Simulation summary

* Cd5Be3S7Te (Cm): HSE06 shortest distance from Be to its first shell of neighbours 2.060 Å, longest distance from Be to its first shell of neighbours 2.393 Å